{"formula": "regular As-As bond with added H near the interface of Al2O3 on As-terminated In0.5Ga0.5As(001)", "case": "1.2 Å below the upper Al2O3/As-terminated In0.5Ga0.5As(001) interface (interface 1), in the In0.5Ga0.5As", "xc": "HSE", "remark": "one site in one model; this method missed its lab check", "isotropic HFCC (75As) of the atom with the largest spin population, charge state +2 [MHz]": 101.5}